compound; space group; theory; remark; result
TiCoAgCu intermetallic; P4mm; DFT-LDA; doubtful: it includes the strain energy of another functional's geometry; energy of formation 0.0 eV per atom
InSiCN; P3m1; DFT (PBEsol); -; bulk modulus 172 GPa
lanthanum scandium indium nitride La2Sc3In2N7; R3m; DFT (PBEsol); -; energy of formation -1.1 eV per atom
yttrium indium gallium nitride YIn2GaN4; Pmm2; r²SCAN+rVV10; doubtful; hole mass (harmonic mean over directions) 1.451 m_e